DFT-PBEsol run on Ba3Sr3Mn2N6 [P-6], +3% biaxial strain in the (0001) plane finished: volume = 21.4 Å^3/atom